With r2SCAN + SOC, we obtain for NaBa4CuO4(CO3)2 (space group I-42m) a VB spin splitting of 0.00 meV and a spin splitting of the conduction band of 0.00 meV.

With r2SCAN + SOC, we obtain for monoclinic C₁₀H₁₃N₅O₄ (space group P2₁) a VB spin splitting of 0.00 meV and a spin splitting of the conduction band of 0.00 meV.

Calculations on C6H6BNO4 (space group P21/c) with r2SCAN + SOC yield a VB spin splitting of 0.00 meV, a VB spin-splitting coefficient α of 0.00 eV Å, a spin splitting of the conduction band of 0.00 meV and a CB spin-splitting coefficient α of 0.00 eV Å.

With r2SCAN + SOC, we obtain for monoclinic BaNa₄Si₂Se₆ (space group C2) a VB spin splitting of 11 meV, a VB spin-splitting coefficient α of 0.07 eV Å and a spin splitting of the conduction band of 4 meV.

Calculations on tetragonal HgCsBr₂ (space group I-42m) with r2SCAN + SOC yield a VB spin splitting of 0.00 meV, a spin splitting of the conduction band of 0.00 meV and a CB spin-splitting coefficient α of 0.06 eV Å.

With r2SCAN + SOC, we obtain for trigonal Ta₄Sr₅O₁₅ (space group P-3m1) a VB spin splitting of 0.00 meV, a VB spin-splitting coefficient α of 0.00 eV Å, a conduction-band spin-orbit splitting ΔSO of 0.35 eV, a spin splitting of the conduction band of 0.00 meV and a CB spin-splitting coefficient α of 0.00 eV Å.

With r2SCAN + SOC, we obtain for orthorhombic SnZnK₂ (space group Cmcm) a VB spin splitting of 0.00 meV, a VB spin-splitting coefficient α of 0.00 eV Å, a spin splitting of the conduction band of 0.00 meV and a CB spin-splitting coefficient α of 0.00 eV Å.

With r2SCAN + SOC, we obtain for CsRb(BH4)2 (space group P-3m1) a VB spin splitting of 0.00 meV, a VB spin-splitting coefficient α of 0.00 eV Å, a spin splitting of the conduction band of 0.00 meV and a CB spin-splitting coefficient α of 0.00 eV Å.

Calculations on monoclinic TiLiKSe₃ (space group C2/c) with r2SCAN + SOC yield a VB spin splitting of 0.00 meV, a VB spin-splitting coefficient α of 0.00 eV Å, a spin splitting of the conduction band of 0.00 meV and a CB spin-splitting coefficient α of 0.00 eV Å.

With r2SCAN + SOC, we obtain for monoclinic Ge₃TeSe₂ (space group P2₁/m) a VB spin splitting of 0.00 meV, a VB spin-splitting coefficient α of 0.00 eV Å, a spin splitting of the conduction band of 0.00 meV and a CB spin-splitting coefficient α of 0.00 eV Å.

With r2SCAN + SOC, we obtain for RbScGeBr6 (space group P312) a VB spin splitting of 92 meV and a spin splitting of the conduction band of 7 meV.

With r2SCAN + SOC, we obtain for BiScO3 (space group R3m) a VB spin splitting of 0.00 meV, a spin splitting of the conduction band of 57 meV and a CB spin-splitting coefficient α of 0.57 eV Å.

With r2SCAN + SOC, we obtain for beta-dipotassium ditelluride (space group P6₃/mmc) a VB spin splitting of 0.00 meV, a VB spin-splitting coefficient α of 0.00 eV Å, a spin splitting of the conduction band of 0.00 meV and a CB spin-splitting coefficient α of 0.00 eV Å.

Calculations on tetragonal AlGaNa₂Te₄ (space group I-4) with r2SCAN + SOC yield a VB spin splitting of 15 meV, a VB spin-splitting coefficient α of 0.29 eV Å and a spin splitting of the conduction band of 0.00 meV.

With r2SCAN + SOC, we obtain for rhombohedral Rh₃InCa₂O₈ (space group R3m) a VB spin splitting of 11 meV, a VB spin-splitting coefficient α of 0.12 eV Å, a spin splitting of the conduction band of 0.00 meV and a CB spin-splitting coefficient α of 0.13 eV Å.

With r2SCAN + SOC, we obtain for CdSb2F12 (space group P-1) a VB spin splitting of 0.00 meV, a VB spin-splitting coefficient α of 0.00 eV Å, a spin splitting of the conduction band of 0.00 meV and a CB spin-splitting coefficient α of 0.00 eV Å.

Calculations on triclinic C₁₄H₁₁N₃O₂S (space group P-1) with r2SCAN + SOC yield a VB spin splitting of 0.00 meV, a VB spin-splitting coefficient α of 0.00 eV Å, a spin splitting of the conduction band of 0.00 meV and a CB spin-splitting coefficient α of 0.00 eV Å.

With r2SCAN + SOC, we obtain for monoclinic GaBaH₄I (space group C2/m) a VB spin splitting of 0.00 meV, a VB spin-splitting coefficient α of 0.00 eV Å, a spin splitting of the conduction band of 0.00 meV and a CB spin-splitting coefficient α of 0.00 eV Å.

Calculations on Ba2In2O5 (space group Pmm2) with r2SCAN + SOC yield a VB spin splitting of 0.00 meV, a spin splitting of the conduction band of 0.00 meV and a CB spin-splitting coefficient α of 0.05 eV Å.

Calculations on monoclinic HfAgCsS₃ (space group P2₁/m) with r2SCAN + SOC yield a VB spin splitting of 0.00 meV, a VB spin-splitting coefficient α of 0.00 eV Å, a spin splitting of the conduction band of 0.00 meV and a CB spin-splitting coefficient α of 0.00 eV Å.

With r2SCAN + SOC, we obtain for MgCdO2 (space group Pmmn) a VB spin splitting of 0.00 meV, a VB spin-splitting coefficient α of 0.00 eV Å, a spin splitting of the conduction band of 0.00 meV and a CB spin-splitting coefficient α of 0.00 eV Å.

With r2SCAN + SOC, we obtain for trigonal NaK₃P₂O₆F₂ (space group P-3m1) a VB spin splitting of 0.00 meV, a VB spin-splitting coefficient α of 0.00 eV Å, a spin splitting of the conduction band of 0.00 meV and a CB spin-splitting coefficient α of 0.00 eV Å.

Calculations on Sr2BiAuO6 (space group C2/m) with r2SCAN + SOC yield a VB spin splitting of 0.00 meV, a VB spin-splitting coefficient α of 0.00 eV Å, a spin splitting of the conduction band of 0.00 meV and a CB spin-splitting coefficient α of 0.00 eV Å.

Calculations on trigonal GaHgSBr (space group P3m1) with r2SCAN + SOC yield a VB spin splitting of 17 meV and a spin splitting of the conduction band of 0.00 meV.

With r2SCAN + SOC, we obtain for triclinic PdC₁₀N₂H₁₀Cl₂ (space group P-1) a VB spin splitting of 0.00 meV, a VB spin-splitting coefficient α of 0.00 eV Å, a spin splitting of the conduction band of 0.00 meV and a CB spin-splitting coefficient α of 0.00 eV Å.

With r2SCAN + SOC, we obtain for trigonal Fr₂SeO₃ (space group P-3m1) a VB spin splitting of 0.00 meV, a VB spin-splitting coefficient α of 0.00 eV Å, a spin splitting of the conduction band of 0.00 meV and a CB spin-splitting coefficient α of 0.00 eV Å.

With r2SCAN + SOC, we obtain for orthorhombic CaK₂RbI₅ (space group Immm) a VB spin splitting of 0.00 meV, a VB spin-splitting coefficient α of 0.00 eV Å, a spin splitting of the conduction band of 0.00 meV and a CB spin-splitting coefficient α of 0.00 eV Å.

Calculations on Ba3MgTaNbO9 (space group P3m1) with r2SCAN + SOC yield a VB spin splitting of 0.00 meV, a conduction-band spin-orbit splitting ΔSO of 0.15 eV and a spin splitting of the conduction band of 0.00 meV.

With r2SCAN + SOC, we obtain for Hf2ON2 (space group P1) a VB spin splitting of 23 meV, a spin splitting of the conduction band of 0.00 meV and a CB spin-splitting coefficient α of 0.06 eV Å.

With r2SCAN + SOC, we obtain for monoclinic Ba₂Tl₂S₃ (space group C2/m) a VB spin splitting of 0.00 meV, a VB spin-splitting coefficient α of 0.00 eV Å, a spin splitting of the conduction band of 0.00 meV and a CB spin-splitting coefficient α of 0.00 eV Å.

Calculations on tetragonal PdLa₂N₂ (space group I4/mmm) with r2SCAN + SOC yield a VB spin splitting of 0.00 meV, a VB spin-splitting coefficient α of 0.00 eV Å, a spin splitting of the conduction band of 0.00 meV and a CB spin-splitting coefficient α of 0.00 eV Å.

With r2SCAN + SOC, we obtain for monoclinic PdK₂H₂F₈ (space group P2₁/c) a VB spin splitting of 0.00 meV, a VB spin-splitting coefficient α of 0.00 eV Å, a spin splitting of the conduction band of 0.00 meV and a CB spin-splitting coefficient α of 0.00 eV Å.